Computed values

| Compound | Case | Method | Remark | O K-edge XANES peak height (absolute cross section, peak 1 of 2) [Mb] | O K-edge XANES peak height (absolute cross section, 2nd of 2 peaks) [Mb] |
|---|---|---|---|---|---|
| low-density a-InGaZnO4 (ρ = 5.53 g/cm³) | O atom (neighbours Ga at 1.85 Å (which has 4 O), Ga at 1.88 Å (4 O), Ga at 1.93 Å (4 O)), defect-free, quenched sample 3, 1 eV broadening, energy scale calibrated to ZnO's measured peak | r2SCAN with a full core hole | not checked against measurements; a learned potential made the glass | 0.98 | 1.11 |